DFT results

Formula	Space group	expt.	Functional	Result
ZnPt₉Sc₂	P4/mmm	-	r²SCAN	electrons per atom (filled shells, Sc 3d) 1.9; band centre from the Fermi level (filled shells, Sc 3d) -3.11 eV; electrons per atom (filled shells, Pt 5d) 9.0; band centre from the Fermi level (filled shells, Pt 5d) -3.38 eV; electrons per atom (filled shells, Zn 3d) 10; band centre from the Fermi level (filled shells, Zn 3d) -7.06 eV
KMnInF6	P-31c	-	r2SCAN+U shifted to the HSE06 gap	refractive index at long wavelengths 1.41; electronic permittivity 1.99; refractive index at 589 nm 1.42; birefringence at long wavelengths 0.021; birefringence at 589 nm 0.023; Abbe number 75
Sm-type yttrium	R3̄m	Y (hexagonal, P63/mmc): bulk modulus 41.4 GPa (single crystal, 300 K, Reuss value from single-crystal elastic constants)	r²SCAN	log moment slope with log volume 0.42; hydrostatic bulk modulus 40.9 GPa
Co₂Tb₄C₃	P2/m	-	r²SCAN	bulk modulus 96 GPa
GaIr₂Ca₂Si	P4mm	-	r²SCAN	shear modulus 52.5 GPa; Young's modulus 128 GPa; Poisson ratio 0.22; density 7.64 g/cm³; hydrostatic bulk modulus 69.8 GPa; universal anisotropy index 0.96
Pu₂CeK₃Se₆	C2/m	-	r2SCAN+rVV10	mean Bader charge (K) 0.80 e; mean Bader charge (Ce) 1.81 e; mean Bader charge (Pu) 1.75 e; mean Bader charge (Se) -1.28 e
Zn₅Cu₂Sc	Immm	-	r²SCAN	bulk modulus 93 GPa
BiBaO₂F	P2₁/m	-	r²SCAN	electrons per atom (filled shells, Ba 5p) 5.9; band centre from the valence band top (filled shells, Ba 5p) -10.48 eV; electrons per atom (filled shells, Bi 6s) 1.6; band centre from the valence band top (filled shells, Bi 6s) -8.16 eV; electrons per atom (filled shells, Bi 6p) 1.5; band centre from the valence band top (filled shells, Bi 6p) -2.83 eV
CuCo₂Hf	P4/mmm	-	r²SCAN	states at Fermi level with spin-orbit coupling 0.39 per eV per atom; cohesive energy with spin-orbit coupling 4.89 eV/atom
Na3Gd(BO3)2	P21/c	-	r²SCAN	site moments (Gd) 6.87 μB
HgAg₂SiS₄	Pmn2₁	-	r2SCAN shifted to the HSE06 gap	calculated onset above band gap 0.38 eV; onset of direct absorption at 10 per μm 3.09 eV; direct absorption at 589 nm 1.7 per μm; efficiency of an ideal solar cell 0.5 μm thick by direct absorption 19.3 %
SnPt₂Mg₃	Pmc2₁	-	r²SCAN	resistivity times mean free path along worst axis 19.6 ×10⁻¹⁶ Ω m²
RhHf₂Si₂	P4/mbm	-	r²SCAN	field gradient Vzz (Hf) -13.2 ×10²¹ V/m²; field gradient's asymmetry (Hf) 0.53; quadrupole coupling size (Hf) 1072 MHz; highest NQR line (Hf) 223 MHz; field gradient Vzz (Rh) -7.11 ×10²¹ V/m²; field gradient's asymmetry (Rh) 0.00
La2Pd3CuSb4	P-4m2	-	r²SCAN	electrons per atom (filled shells, Cu 3d) 9.8; band centre from the Fermi level (filled shells, Cu 3d) -3.24 eV; electrons per atom (filled shells, Sb 5s) 1.6; band centre from the Fermi level (filled shells, Sb 5s) -9.93 eV; electrons per atom (filled shells, Sb 5p) 3.5; band centre from the Fermi level (filled shells, Sb 5p) -3.62 eV
Cs3WCl7	P4/mbm	-	r2SCAN+U+rVV10	calculated least direct gap 1.63 eV; calculated band gap with spin-orbit coupling 1.64 eV
Rb2CdSiTe4	I-42m	-	r2SCAN+rVV10	mean Bader charge (Rb) 0.78 e; mean Bader charge (Cd) 0.61 e; mean Bader charge (Si) 0.86 e; mean Bader charge (Te) -0.76 e
Mg14NbSb	P-6m2	-	r²SCAN	volume 22 Å³ per atom
BaLiCsF₄	Cmcm	-	r²SCAN	formation energy -3.5 eV per atom
Zr₂B	Cmcm	-	r²SCAN	wavelength (dip in reflectance) 470 nm; reflectance (dip in reflectance) 43 %
Sn₄Zr₃La₂	P2₁/c	-	r²SCAN	net spin moment (with spin-orbit coupling) 1.91 μB per formula unit
GaRuCoMn	F4̄3m	-	r²SCAN	elastic constant (C11) 263 GPa; elastic constant (C12) 145 GPa; elastic constant (C44) 141 GPa
SnBeTh	P6₃/mmc	-	r²SCAN	nearest neighbours (Be–Sn) 2.43 Å; nearest neighbours (Th–Be) 3.28 Å
AgFe₄Nb	F4̄3m	-	r²SCAN	volume 14 Å³ per atom
Ir₄RhTi₅	P4/mmm	-	r²SCAN	volume 15 Å³ per atom